Calculated properties

- GeSe glass, one Ar atom, at the bottleneck in one periodic cell, closest contact 3.08 Å between Ar of the gas and Se of the glass, opening centred 2.47 Å from the nearest atom of the undisturbed structure: PBE0-D3(BJ) on r²SCAN+rVV10 geometries (remark: not checked against measurements; a learned potential made the glass; bonds of the glass change; what the saddle joins is unconfirmed; the barrier is only a lower bound for its path; a lower path may be missing) overall permeation barrier along the optimal minimum-energy path (MEP) through the glass, referenced to the isolated gas species 1.81 eV, ETS − E_min for diffusion (TS: highest point of the easiest path through the glass, min: lowest-energy site) 1.46 eV
- monoclinic HfO2, C_O–La_Hf, charge -2, spin 1/2, on the O site with 4 Hf at a mean 2.20 Å, about C1 symmetry, nucleus: Hf with 6 O at 2.05 to 2.34 Å and 1 C at 2.15 Å, 2.15 Å from the atom with the most spin: DD-PBE0 on HSE06 geometries Voronoi atomic spin population ρ 0.018 electrons
- RuO2 (P42/mnm), He trapped at a vacancy of O, He next to 3 Ru and 1 O: r²SCAN+rVV10 on rescaled r²SCAN geometries (remark: not checked against measurements; run without spin, though r2SCAN would give the crystal moments) vacancy trapping energy of interstitial helium neglecting zero-point energy (positive when trapping is favorable) 1.41 eV
- reaction of HF with SiF3–OSi(OH)3 (model compound for SiO2) that cleaves the Si–O linkage in aqueous solution, 1 M etchant, 4 more waters treated explicitly, associative channel: PBE0-D3(BJ)/SMD//B3LYP-D4 (remark: this method missed its lab check) Gibbs free energy of association of the separated reactants into the reactant complex at 25 °C 12.0 kJ mol⁻¹, ΔG‡(TS1) vs. separated reactants (Si–F formation + H transfer, 25 °C) 23.4 kJ mol⁻¹, Gibbs energy change from the separated reactants to the first intermediate (adduct) at 25 °C -10.3 kJ mol⁻¹, ΔG of TS2 vs. separated reactants (Si–O formation, 25 °C) 19.4 kJ mol⁻¹, relative Gibbs energy of the adduct INT2 (25 °C, separated reactants as zero) 10.1 kJ mol⁻¹, Gibbs free energy of the third intermediate (adduct) relative to the separated reactants at 25 °C 1.4 kJ mol⁻¹
- clean NiSi(010) surface (indexed in Pnma with b as the shortest axis), Cl atom (bonded to Si, and to Ni of the surface) of intact adsorbed SiCl2, 0.89 nm⁻² coverage: r²SCAN+rVV10 (remark: the thin slab distorts; the surface is metastable, as it has a lower form; at best metastable, as a reacted form is lower) d(Cl–Si) 2.15 Å, d(Cl–Ni_surf) 2.47 Å, height above the topmost non-hydrogen atom of the adsorbate-free surface 2.3 Å
- the gas-phase protolysis Al(CH3CH(CH3)O)(CH3)2 + PH3 → Al(CH3)2(PH2) + CH3CH(CH3)OH: CCSD(T)//ωB97X-D3(BJ) ΔHr(T = 298 K) 98.0 kJ mol⁻¹
- reaction Ir(CH2CHCHCH2)(Cp)* → Ir(CH2CHCHCH2)* + (Cp)* on Ir(211) precovered with 1.6 (Cp) per nm², lateral cell area: 1.82 nm²: rev-vdW-DF2 (remark: this method missed its lab check on clean surfaces' barriers; the barrier may be too high, as the path starts above the reactants' lowest state; DFT didn't follow the whole path) activation energy (Ea) relative to the adsorbed reactant state 1.55 eV, apparent activation energy relative to the gas-phase reactant -2.26 eV
- bare 4H-SiC(11-20), C atom (in CH3; bonded to 3 H, and to Si of the surface) of reacted InMe3 (split into CH3In (on C and Si), CH3 (on Si) and CH3 (on C)), coverage 0.93 per nm²: r²SCAN ΔSCF on r²SCAN+rVV10 geometries (remark: its lab check passed, but had no case like this; other products may be lower) C 1s binding energy (referenced to the vacuum level of the adsorbate-free surface, calibrated to one measured line) 288.70 eV, ΔEB(C 1s) relative to the substrate line 0.89 eV, C 1s CLS in the initial-state approximation, relative to the substrate peak -0.30 eV, C 1s XPS shift due to final-state effects, measured from the substrate's own peak 1.19 eV